Calculated properties

At the DFT-r2SCAN level, Ag impurity at the (20-21) symmetric tilt boundary with [1-210] tilt axis in hexagonal close-packed Ru (Γ = 1/0.72 atoms/nm²) (remark: this method missed its lab check) shows a segregation energy from a substitutional site in bulk Ru (negative if bound) (most stable site) of -1.02 eV.